[PBEsol] thortveitite-type scandium pyrogermanate, substitutional B on the Ge site (BGe), substitution level 1/6: net spin moment of the cell = 1 μB, largest spin moment on one atom = 0.395 μB